hybrid DFT (HSE06) run on α-Al₂O₃, Ag substituting for Al, most stable geometry for each charge state (remark: the supercell may bias an open shell's anisotropy; not checked against measurements) finished: lowest eigenvalue of the elastic dipole tensor in charge state 0 (positive for lattice expansion) = 13.4 eV, median of the three elastic dipole tensor eigenvalues for the defect with charge 0 (positive when the crystal tends to expand) = 15.3 eV, largest eigenvalue of the defect force-dipole tensor at charge 0 (positive when the defect expands the lattice) = 15.3 eV